{"formula": "LaAuAlGa5", "sg": "P4mm", "xc": "WC", "remark": "doubtful: it includes the strain energy of another functional's geometry", "enthalpy of mixing ΔH_mix from the P4/mmm end members LaAuGa6 and LaAuAl6 [meV atom⁻¹]": 23.72}